According to rev-vdW-DF2 on r²SCAN+rVV10 geometries, one Xe atom in GeS2 in non-crystalline form (at the bottleneck of one simulation cell, centered 2.1 Å from the nearest atom of the unperturbed glass, shortest guest–host contact Xe···S 3.35 Å) (remark: not checked against measurements; a learned potential made the glass; bonds of the glass change; the top is approximate, as no saddle converged) has an E_TS − E_gas for permeation (TS: highest point of the easiest path through the glass, gas: free-gas reference state) of 0.88 eV and an E_a for diffusion (highest transition state on the easiest route through the glass vs. the most stable site) of 1.03 eV.

According to rev-vdW-DF2 on r²SCAN+rVV10 geometries, one H2O molecule in GeSe2 in non-crystalline form (at the bottleneck of one simulation cell, centered 2.47 Å from the nearest atom of the unperturbed glass, shortest guest–host contact H···Se 2.38 Å) (remark: not checked against measurements; a learned potential made the glass; bonds of the glass change; a lower path may be missing; the top is approximate, as no saddle converged) has an E_TS − E_gas for permeation (TS: highest point of the easiest path through the glass, gas: free-gas reference state) of 0.05 eV and an E_a for diffusion (highest transition state on the easiest route through the glass vs. the most stable site) of 0.52 eV.

According to r²SCAN on r²SCAN+rVV10 geometries, one Ne atom in Ga2O3 in non-crystalline form (at one cell's bottleneck, in a ring of 6 Ga and 6 O atoms, centred 0.73 Å from the nearest atom of the undisturbed glass, closest contact Ne to Ga 2.31 Å) (remark: not checked against measurements; a learned potential made the glass; bonds of the glass change; the barrier is only a lower bound for its path; one of the path's saddles is unconfirmed, so the barrier may be too low; a lower path may be missing) has an E_TS − E_gas for permeation (TS: highest point of the easiest path through the glass, gas: free-gas reference state) of 3.05 eV and an E_a for diffusion (highest transition state on the easiest route through the glass vs. the most stable site) of 2.79 eV.

According to rev-vdW-DF2 on r²SCAN+rVV10 geometries, one H2 molecule in Hf2Si2O5N2 in non-crystalline form (at the bottleneck of one simulation cell, centered 1.77 Å from the nearest atom of the unperturbed glass, shortest guest–host contact H···O 1.83 Å) (remark: not checked against measurements; a learned potential made the glass; bonds of the glass change; what the saddle joins is unconfirmed; the barrier is only a lower bound for its path) has an E_TS − E_gas for permeation (TS: highest point of the easiest path through the glass, gas: free-gas reference state) of 1.56 eV and an E_a for diffusion (highest transition state on the easiest route through the glass vs. the most stable site) of 1.49 eV.

At the rev-vdW-DF2 on r²SCAN+rVV10 geometries level, one CO molecule in As2Se3 in non-crystalline form (at the bottleneck of one simulation cell, centered 2.27 Å from the nearest atom of the unperturbed glass, shortest guest–host contact C···As 2.84 Å) (remark: not checked against measurements; a learned potential made the glass; one of the path's saddles is unconfirmed, so the barrier may be too low; a lower path may be missing) shows an E_TS − E_gas for permeation (TS: highest point of the easiest path through the glass, gas: free-gas reference state) of 0.52 eV and an E_a for diffusion (highest transition state on the easiest route through the glass vs. the most stable site) of 0.76 eV.

At the PBE0-D3(BJ) on r²SCAN+rVV10 geometries level, one NH3 molecule in TiSi2O6 in non-crystalline form (at one cell's bottleneck, in a ring of 3 Ti, 6 Si and 9 O atoms, centred 2.25 Å from the nearest atom of the undisturbed glass, closest contact H to O 1.79 Å) (remark: not checked against measurements; a learned potential made the glass; bonds of the glass change; counted from a lower form of the glass; a lower path may be missing) shows an E_TS − E_gas for permeation (TS: highest point of the easiest path through the glass, gas: free-gas reference state) of 0.35 eV and an E_a for diffusion (highest transition state on the easiest route through the glass vs. the most stable site) of 1.69 eV.

According to rev-vdW-DF2 on r²SCAN+rVV10 geometries, one N2 molecule in HfAl2O5 in non-crystalline form (at one cell's bottleneck, in a ring of 3 Al, 1 Hf and 4 O atoms, centred 1.99 Å from the nearest atom of the undisturbed glass, closest contact N to O 2.11 Å) (remark: not checked against measurements; a learned potential made the glass; bonds of the glass change; for the intact gas, which may also react with the glass; the gas is partly an ion, which semilocal DFT favours; a lower path may be missing) has an E_TS − E_gas for permeation (TS: highest point of the easiest path through the glass, gas: free-gas reference state) of 4.69 eV and an E_a for diffusion (highest transition state on the easiest route through the glass vs. the most stable site) of 3.76 eV.

At the r²SCAN on r²SCAN+rVV10 geometries level, one Kr atom in LaAlO3 in non-crystalline form (remark: not checked against measurements; a learned potential made the glass; in some cells a lower path may be missing, or what the saddle joins is unconfirmed, or the barrier is only a lower bound for its path) shows a median permeation barrier over 5 cells (highest point on the lowest-barrier path through the glass, relative to the free gas) of 4.83 eV.

According to r²SCAN+rVV10, one H2 molecule in Zr2Al2O7 in non-crystalline form (at one cell's bottleneck, in a ring of 3 Al, 2 Zr and 5 O atoms, centred 1.17 Å from the nearest atom of the undisturbed glass, closest contact H to O 1.74 Å) (remark: not checked against measurements; a learned potential made the glass; bonds of the glass change; for the intact gas, which may also react with the glass; a lower path may be missing) has an E_TS − E_gas for permeation (TS: highest point of the easiest path through the glass, gas: free-gas reference state) of 2.17 eV, an E_a for diffusion (highest transition state on the easiest route through the glass vs. the most stable site) of 2.05 eV and a ZPVE contribution to the permeation energy barrier of 0.21 eV.

According to PBE0-D3(BJ) on r²SCAN+rVV10 geometries, one He atom in CaMgSi2O6 in non-crystalline form (at one cell's bottleneck, in a ring of 3 Ca, 1 Mg, 2 Si and 6 O atoms, centred 1.56 Å from the nearest atom of the undisturbed glass, closest contact He to O 2.15 Å) (remark: not checked against measurements; a learned potential made the glass; bonds of the glass change) has an E_TS − E_gas for permeation (TS: highest point of the easiest path through the glass, gas: free-gas reference state) of 0.86 eV and an E_a for diffusion (highest transition state on the easiest route through the glass vs. the most stable site) of 0.92 eV.

At the rev-vdW-DF2 on r²SCAN+rVV10 geometries level, one Kr atom in Y2Si2O7 in non-crystalline form (at one cell's bottleneck, in a ring of 2 Y, 5 Si and 7 O atoms, centred 1.41 Å from the nearest atom of the undisturbed glass, closest contact Kr to O 2.57 Å) (remark: not checked against measurements; a learned potential made the glass; bonds of the glass change; a lower path may be missing) shows an E_TS − E_gas for permeation (TS: highest point of the easiest path through the glass, gas: free-gas reference state) of 4.04 eV and an E_a for diffusion (highest transition state on the easiest route through the glass vs. the most stable site) of 3.10 eV.